{"formula": "RhSi", "sg": "Pnma", "case": "randomly distributed N_Rh substitutional defects, 6.0 per 100 lattice sites, or 12% of the Rh sites", "xc": "PBEsol", "remark": "many defects may have changed form on relaxing", "closest N···N contact [angstrom]": 2.50, "smallest separation between any nitrogen atom and its nearest rhodium neighbour [angstrom]": 2.09, "smallest separation between any nitrogen atom and its nearest silicon neighbour [angstrom]": 1.71, "closest Rh···Rh contact [angstrom]": 2.71, "smallest separation between any rhodium atom and its nearest silicon neighbour [angstrom]": 2.27, "closest Si···Si contact [angstrom]": 2.54}
{"formula": "W54B36N10 as a non-crystalline solid", "case": "melt-quenched", "xc": "PBEsol", "remark": "some light atoms bonded to each other; a learned potential made the glass", "smallest distance between two nitrogen atoms [angstrom]": 2.45, "minimum N–B pair distance r_min [angstrom]": 1.49, "minimum N–W pair distance r_min [angstrom]": 1.92, "smallest distance between two boron atoms [angstrom]": 1.64, "minimum B–W pair distance r_min [angstrom]": 2.09, "smallest distance between two tungsten atoms [angstrom]": 2.54}